Computed values

- the reaction MoOI3* → MoOI2* + I* on Si-terminated hexagonal MoSi2(10-11): harmonic transition-state theory on rev-vdW-DF2 (remark: this method missed its lab check on barriers; the surface itself rearranges) log10(k_f/s⁻¹) at 200 °C 12.2, log10(k_f/s⁻¹) at 300 °C 12.3, log10(k_f/s⁻¹) at 400 °C 12.3, log10 of the reverse rate coefficient in s⁻¹ per surface site at 300 °C, for unit coverages of the reacting species 4.9
- amorphous oxide with a metal composition of In:Ga:Zn = 1:3:2, H atom (of a hydroxyl; nearest O at 0.986 and 1.85 Å; its O has Zn at 2.04 Å (which has 4 O), In at 2.19 Å (6 O), In at 2.33 Å (5 O)) at interstitial H (charge -1; as a hydroxyl; nearest metals Zn at 2.5 Å, In at 2.7 Å, Ga at 2.8 Å, In at 2.8 Å and In at 3.0 Å): DFT-r2SCAN (remark: such values missed their lab check, which had only other elements; a learned potential made the glass; metals trap two of the electrons, and in HSE06 such forms are almost never as stable as charge +1; includes a lasting rearrangement of the glass) C_Q (e²qQ/h) of ²H 0.230 MHz, asymmetry η_Q of the quadrupole coupling tensor 0.03